Calculated properties

hybrid DFT (HSE06) run on FrCaH3 in Pm-3m finished: calculated min. direct gap = 3.98 eV, calculated electronic band gap Eg with SOC included = 3.78 eV, calculated direct gap Eg,dir with spin-orbit coupling included = 3.78 eV
hybrid DFT (HSE06) run on CrVO3 in P1 finished: calculated min. direct gap = 2.52 eV
hybrid DFT (HSE06) run on AgCrHfSe4 in Imma finished: calculated min. direct gap = 1.18 eV, calculated electronic band gap Eg with SOC included = 1.07 eV
hybrid DFT (HSE06) run on C16H13ClO3S in P-1 finished: calculated min. direct gap = 3.97 eV, calculated electronic band gap Eg with SOC included = 3.95 eV